1. intergranular diffusion of S along the Σ5 (210)[001] symmetrical tilt boundary in fcc Ag: r2SCAN (remark: this method missed its lab check; may depend on the cell's width) ΔE$_{seg}$ (reference: most stable solute site in bulk Ag, negative = segregation favored) -0.57 eV